Computed values

Within SevenNet-0 (machine-learned potential), ZrO2 [P42/nmc] is found to have a shear modulus (Hill average) of 39.08 GPa, a Young's modulus (Hill average) of 108.0 GPa, an elastic constant C11 of 318.3 GPa, an elastic constant C12 of 202.5 GPa, an elastic constant C13 of 51.51 GPa and an elastic constant C33 of 209.3 GPa. Experimentally, it has a Young's modulus of 200 GPa (tetragonal (Y-TZP), ceramic, yttria-stabilised). Experimentally, ZrO2 (monoclinic, P21/c) has a shear modulus of 97 GPa (polycrystal, extrapolated to zero porosity).
Within rigid-ion Morse (force field), Sr₂TiSnO₆ [#123] is found to have a shear modulus (Hill average) of 95.42 GPa, a Young's modulus (Hill average) of 239.0 GPa, an elastic constant C11 of 270.9 GPa, an elastic constant C12 of 102.6 GPa, an elastic constant C13 of 105.8 GPa and an elastic constant C33 of 278.1 GPa.
Within PET-MAD-S 1.6 (machine-learned potential), HfTeF₂ [#123] is found to have a shear modulus (Hill average) of 38.82 GPa, a Young's modulus (Hill average) of 100.5 GPa, an elastic constant C11 of 219.6 GPa, an elastic constant C12 of 11.87 GPa, an elastic constant C13 of -3.39 GPa and an elastic constant C33 of 286.9 GPa.
Within PET-MAD-S 1.6 (machine-learned potential), Ag₂FBr [#166] is found to have a shear modulus (Hill average) of 10.91 GPa, a Young's modulus (Hill average) of 30.60 GPa, an elastic constant C11 of 81.22 GPa, an elastic constant C12 of 59.09 GPa, an elastic constant C13 of 43.38 GPa and an elastic constant C33 of 49.77 GPa.
Within PET-OMAD-S (machine-learned potential), Zn₂AsH [#123] is found to have a shear modulus (Hill average) of 29.76 GPa, a Young's modulus (Hill average) of 79.81 GPa, an elastic constant C11 of 122.8 GPa, an elastic constant C12 of 80.31 GPa, an elastic constant C13 of 41.86 GPa and an elastic constant C33 of 179.9 GPa.
Within PET-OMat-S (machine-learned potential), ilmenite-type magnesium metagermanate is found to have a shear modulus (Hill average) of 90.50 GPa, a Young's modulus (Hill average) of 229.1 GPa, an elastic constant C11 of 331.6 GPa, an elastic constant C12 of 124.9 GPa, an elastic constant C13 of 76.86 GPa and an elastic constant C33 of 266.7 GPa.
Within PET-MAD-S 1.6 (machine-learned potential), SrPd2AsGe [I4mm] is found to have a shear modulus (Hill average) of 33.17 GPa, a Young's modulus (Hill average) of 87.49 GPa, an elastic constant C11 of 131.8 GPa, an elastic constant C12 of 33.52 GPa, an elastic constant C13 of 69.63 GPa and an elastic constant C33 of 121.1 GPa.
CoAl2B6 [R-3m] was studied in MACE-MPA-0 (machine-learned potential) (remark: not the ground state), where its shear modulus (Hill average) equals 57.99 GPa, its Young's modulus (Hill average) equals 160.3 GPa, its elastic constant C11 equals 428.8 GPa, its elastic constant C12 equals 208.7 GPa, its elastic constant C13 equals 127.2 GPa and its elastic constant C33 equals 313.3 GPa.
Within PBE, In2GaAlN4 [P3m1] is found to have a shear modulus (Hill average) of 72.05 GPa, a Young's modulus (Hill average) of 185.5 GPa, an elastic constant C11 of 241.6 GPa, an elastic constant C12 of 96.62 GPa and an elastic constant C13 of 83.61 GPa.
Within PET-OMat-S (machine-learned potential), Sn₂CdHgTe₄ [#8] is found to have a shear modulus (Hill average) of 8.16 GPa, a Young's modulus (Hill average) of 20.91 GPa, a Poisson's ratio (Hill average) of 0.282, a longitudinal speed of sound in a polycrystal of 2.046 km/s, a transverse speed of sound in a polycrystal of 1.128 km/s and an elastic Debye temperature of 115.1 K.
HfNF [#216] was studied in PET-MAD-S 1.6 (machine-learned potential), where its shear modulus (Hill average) equals 75.17 GPa, its Young's modulus (Hill average) equals 203.2 GPa, its elastic constant C11 equals 468.9 GPa, its elastic constant C12 equals 108.1 GPa, its elastic constant C44 equals 37.93 GPa and its Poisson's ratio (Hill average) equals 0.352.
SrCaRu2O6 [P4/mmm] was studied in MACE-MPA-0 (machine-learned potential), where its shear modulus (Hill average) equals 48.41 GPa, its Young's modulus (Hill average) equals 132.8 GPa, its elastic constant C11 equals 229.0 GPa, its elastic constant C12 equals 146.0 GPa, its elastic constant C13 equals 138.8 GPa and its elastic constant C33 equals 241.5 GPa.
IrPS [Pmn21] was studied in PET-MAD-S 1.6+D3(BJ) (machine-learned potential), where its shear modulus (Hill average) equals 112.5 GPa, its Young's modulus (Hill average) equals 282.7 GPa, its Poisson's ratio (Hill average) equals 0.256, its longitudinal speed of sound in a polycrystal equals 6.142 km/s, its transverse speed of sound in a polycrystal equals 3.517 km/s and its elastic Debye temperature equals 466.2 K.
Within PET-MAD-S 1.6 (machine-learned potential), SnZnSe2 [R-3m] is found to have a shear modulus (Hill average) of 22.86 GPa, a Young's modulus (Hill average) of 61.19 GPa, an elastic constant C11 of 91.81 GPa, an elastic constant C12 of 52.17 GPa, an elastic constant C13 of 44.95 GPa and an elastic constant C33 of 100.6 GPa.
Within PET-OMat-S (machine-learned potential), IrPt₂NiSi₄ [#6] is found to have a shear modulus (Hill average) of 81.98 GPa and a Young's modulus (Hill average) of 214.1 GPa.
WP [P-6m2] was studied in MACE-MPA-0 (machine-learned potential), where its shear modulus (Hill average) equals 131.6 GPa, its Young's modulus (Hill average) equals 346.2 GPa, its elastic constant C11 equals 422.6 GPa, its elastic constant C12 equals 217.0 GPa, its elastic constant C13 equals 243.0 GPa and its elastic constant C33 equals 611.4 GPa.